DFT results

rev-vdW-DF2 predicts that adsorbed Mo(CO)6 on bare Mo(110) (coverage 0.89 per nm², intact) (remark: partly dissociated, with a bond stretched by over 18%) has a shortest bond from adsorbate Mo to surface Mo of 2.70 Å.